Calculated properties

compound	symmetry	theory	result
LaCeGeI2	P3m1	r²SCAN+rVV10	calculated smallest direct gap 0.15 eV
RbCa2NpO6	R3	r²SCAN shifted to the HSE06 gap + SOC	threshold energy for direct absorption of 1 per micrometer 3.01 eV; calculated onset–gap separation (E<sub>onset</sub> − E<sub>gap</sub>) 0.01 eV; threshold energy for direct absorption of 10 per micrometer 4.28 eV; α at 589 nm (direct transitions only) 0.00 per μm; ideal PCE at 0.5 μm absorber thickness (direct transitions only) 3.8 %
C<sub>12</sub>H<sub>12</sub>AgNO<sub>3</sub>S	P2<sub>1</sub>, no. 4	r²SCAN + SOC	SOC-induced valence-band spin splitting 5 meV; spin-orbit-induced spin splitting in the conduction band 0.00 meV
MgCu3Zn9	C2/m	DFT-r2SCAN	Cu 3d contribution to N(E<sub>F</sub>) in states per eV per Cu atom 0.068; Zn 3d contribution to N(E<sub>F</sub>) in states per eV per Zn atom 0.006
C19H16FN3O	P-1	r²SCAN+rVV10	m<sub>h</sub>* (4° from b) 38 m_0
NiMgO<sub>3</sub>	R-3, no. 148	r²SCAN+U shifted to the HSE06 gap	n<sub>⊥c</sub> (λ = 589 nm) 2.93; refractive index n<sub>c</sub> at 589 nm 2.71
C<sub>6</sub>H<sub>9</sub>N<sub>5</sub>Pd	P-1, no. 2	r²SCAN+rVV10 shifted to the HSE06 gap	long-wavelength index of refraction 1.78; optical dielectric constant 3.16; index of refraction at 589 nm 1.81; birefringence Δn at long wavelengths 0.340; 589 nm birefringence 0.365; Abbe number 35
alpha-iron(II) sulphate	Cmcm, no. 63	r²SCAN+U	average Bader charge of Fe 1.58 e; average Bader charge of S 4.10 e; average Bader charge of O -1.42 e
titanium niobium phosphate (TiNb(PO<sub>4</sub>)<sub>3</sub>)	R3c, no. 161	DFT-r2SCAN	pressure derivative of the band gap 23.8 meV/GPa; calculated volume deformation potential of the band gap a<sub>V</sub> -1.81 eV; bulk modulus (K) 75.8 GPa
V<sub>2</sub>O<sub>2</sub>F<sub>3</sub>	Cc, no. 9	DFT-HSE06	maximum magnitude of the atomic-sphere moment μ(V) 1.43 μB; maximum magnitude of the atomic-sphere moment μ(O) 0.11 μB
Cs2LiYBr6	Fm-3m	r²SCAN+rVV10	shortest Li–Br bond length 2.71 Å; shortest Y–Br bond length 2.77 Å; shortest Cs–Br bond length 3.88 Å
BiNaP<sub>4</sub>O<sub>12</sub>	P2<sub>1</sub>/c, no. 14	DFT-HSE06	calculated smallest direct gap 6.30 eV; calculated band-gap energy (incl. SOC) 5.36 eV; calculated direct band gap with SOC 5.38 eV
CoSc<sub>3</sub>Ge<sub>2</sub>	Pnma, no. 62	DFT-r2SCAN	Sc 3d PDOS per atom integrated over occupied states 1.8; normalized first moment of the occupied Sc 3d projected density of states about E<sub>F</sub> -1.89 eV; Co 3d PDOS per atom integrated over occupied states 7.9; normalized first moment of the occupied Co 3d projected density of states about E<sub>F</sub> -1.93 eV; Ge 4s PDOS per atom integrated over occupied states 1.4; normalized first moment of the occupied Ge 4s projected density of states about E<sub>F</sub> -8.87 eV
ScGeMoO<sub>6</sub>	P4<sub>2</sub>nm, no. 102	r²SCAN+U	electron effective mass 5.70 m_0
RhNi<sub>3</sub>Ca<sub>2</sub>	R-3m, no. 166	DFT-r2SCAN	ρλ along the worst axis 18.6 ×10⁻¹⁶ Ω m²; transport spin polarisation -16 %
Ca2CrTiO6	P21/c	r²SCAN+U	pressure derivative of the band gap 0.6 meV/GPa; calculated volume deformation potential of the band gap a<sub>V</sub> -0.12 eV; calculated dE_g^dir/d ln V 0.03 eV; volume scaling exponent of the magnetic moment 0.45; bulk modulus (K) 193 GPa
AlZn<sub>2</sub>Ca<sub>5</sub>	I4/mcm, no. 140	DFT-r2SCAN	average Bader charge of Ca 1.26 e; average Bader charge of Zn -1.67 e; average Bader charge of Al -2.97 e
ZnCu<sub>2</sub>La<sub>2</sub>	Cmmm, no. 65	DFT-r2SCAN	small-sphere absorption in water over the 400–700 nm range 24 μm²/μm³; small-sphere absorption in water over the 700–1350 nm range 4.6 μm²/μm³
ZrRb<sub>2</sub>Te<sub>3</sub>O<sub>12</sub>	R-3m, no. 166	DFT-r2SCAN	unsigned quadrupole coupling constant (QCC) of Zr 20.8 MHz; highest ν<sub>NQR</sub>(Zr) 6.25 MHz; electric field gradient (EFG) V<sub>zz</sub> at tellurium nuclei -18.1 ×10²¹ V/m²; η<sub>Q</sub>(Te) 0.28
WTeO<sub>6</sub>	R-3, no. 148	DFT-r2SCAN	m* of holes parallel to the (001) plane 4.1 m_0; m<sub>h</sub>* along c 2.4 m_0
U<sub>3</sub>CeRb<sub>2</sub>O<sub>12</sub>	R-3m, no. 166	DFT-r2SCAN	conduction-band density-of-states effective mass 20 m_0; N<sub>c</sub> at 300 K 2.2e+21 cm⁻³; splitting between the lowest and second-lowest conduction bands 0.14 eV; hole mass 4.2 m_0; density-of-states mass m<sub>d</sub>* for holes 8.2 m_0; hole effective density of states (Nv) at 300 K 5.9e+20 cm⁻³
Nb<sub>4</sub>N<sub>5</sub>	I4/m, no. 87	DFT-r2SCAN	density of states at the Fermi level 0.20 per eV per atom
Au<sub>3</sub>Ba<sub>6</sub>F	Cmc2<sub>1</sub>, no. 36	DFT-r2SCAN	N(E<sub>F</sub>) with SOC 0.86 per eV per atom
AuYP<sub>2</sub>	P4/nmm, no. 129	DFT-r2SCAN	Y 4d PDOS per atom integrated over occupied states 2.1; Au 5d PDOS per atom integrated over occupied states 9.7; normalized first moment of the occupied Au 5d projected density of states about E<sub>F</sub> -4.61 eV; P 3p PDOS per atom integrated over occupied states 3.7; normalized first moment of the occupied P 3p projected density of states about E<sub>F</sub> -2.92 eV